Simulation summary

Q: What does transition-state theory on RPBE with r2SCAN+rVV10's prefactor give for an Cu monomer on Cu(100) (remark: the same calculation in r2SCAN+rVV10 missed its lab check on barriers; the prefactor is assumed, and may be tenfold off)?
A: The exchange rate per path with a surface atom at 25 °C is 0.36 s⁻¹, the exchange rate per path with a surface atom at 100 °C is 150 s⁻¹, the exchange rate per path with a surface atom at 250 °C is 140000 s⁻¹ and the exchange rate per path with a surface atom at 400 °C is 6.3e+06 s⁻¹.